rhombohedral La-Pd-Al compound LaPd2Al (space group R-3m); PBEsol+DMFT; computed energy gap 0.00 eV
cubic Ta-Cr-Mn compound TaCr2Mn (space group F-43m); N12; computed energy gap 0.00 eV